{"compound": "F6Li2MoNa", "space_group": "R-3, No. 148", "system": "O dopant on a F site, sublattice concentration 1/24", "method": "DD-r2SCANH", "calculated largest gap near EF [eV]": 5.680, "calculated HOMO-LUMO energy gap ΔEHL [eV]": 5.680, "total spin magnetic moment of the cell [Bohr magnetons]": 11, "largest on-site spin moment [Bohr magnetons]": 2.047}
{"compound": "Cd3CsLiO4", "space_group": "Cm, No. 8", "system": "neutral missing O atom (site 3 of 4), 27-atom simulation cell", "method": "HISS", "calculated largest gap near EF [eV]": 2.340, "calculated HOMO-LUMO energy gap ΔEHL [eV]": 2.340}
{"compound": "LiYS2", "space_group": "I41/amd", "method": "GW (G₀W₀@r2SCAN)", "calculated largest gap near EF [eV]": 3.420, "calculated HOMO-LUMO energy gap ΔEHL [eV]": 3.420}
{"compound": "CdHgS2", "space_group": "P3m1, No. 156", "system": "I dopant on a S site (next to 4 Cd), sublattice concentration 1/16", "method": "DFT (r2SCAN)", "calculated largest gap near EF [eV]": 0.377, "calculated HOMO-LUMO energy gap ΔEHL [eV]": 0.000}
{"compound": "AlIn3N8Sc4", "space_group": "R3m, No. 160", "system": "Hf dopant on a Sc site (site 1 of 4), doped with 8.33% hafnium", "method": "r2SCAN+SOC", "calculated largest gap near EF [eV]": 1.479, "calculated HOMO-LUMO energy gap ΔEHL [eV]": 0.000}
{"compound": "GaGeNaO4", "space_group": "I-4, No. 82", "method": "DD-RSH-CAM", "calculated largest gap near EF [eV]": 7.807, "calculated HOMO-LUMO energy gap ΔEHL [eV]": 7.807}
{"compound": "Mg5NiO6", "space_group": "C2/m", "system": "neutral O vacancy (site 1 of 2), 36-atom cell", "method": "optPBE-vdW", "calculated largest gap near EF [eV]": 1.647, "calculated HOMO-LUMO energy gap ΔEHL [eV]": 0.076}
{"compound": "AlGaIn2N4", "space_group": "P-42m, No. 111", "system": "neutral Al on the Ga site, 32-atom simulation cell", "method": "DFT (r2SCAN)", "calculated largest gap near EF [eV]": 1.220, "calculated HOMO-LUMO energy gap ΔEHL [eV]": 1.220}